Simulation summary

Q: What does Boltzmann equation in r²SCAN give for AgZn2GaSe4 (I-42m)?
A: The fractional contribution of intermode tunnelling to κ_ph at room temperature from the phonon Boltzmann equation in r2SCAN is 3.87 %, the lattice thermal conductivity anisotropy ratio κ_max/κ_min at room temperature (BTE, r2SCAN) is 1.06, the lowest principal lattice thermal conductivity at room temperature from the phonon Boltzmann equation with r2SCAN force constants is 3.01 W m-1 K-1, the mean relative spectral width of the phonon modes at room temperature from Boltzmann transport theory at the r²SCAN level is 2.14 % and the average lattice thermal conductivity at room temperature from the Boltzmann transport equation with r2SCAN is 3.14 W m-1 K-1.